When an isolated pair of neutral Be and Ar atoms (lowest electronic state found, relative to the separate atoms) is calculated with scalar-relativistic Hartree-Fock (remark: not checked against measurements), the interatomic potential at 0.07 Å is 9337.7 eV, the interatomic potential at 0.1 Å is 5553.7 eV, the interatomic potential at 0.125 Å is 3920.9 eV, the interatomic potential at 0.15 Å is 2916.5 eV, the interatomic potential at 0.2 Å is 1790.9 eV and the interatomic potential at 0.25 Å is 1185.7 eV.
We ran ωB97M-V//ωB97X-D3(BJ) on cleavage of free InCl(OH)2⁺ into In(OH)2 and Cl with the charge retained on the Cl fragment (remark: not checked against measurements) and found that its 0 K dissociation energy is 6.34 eV.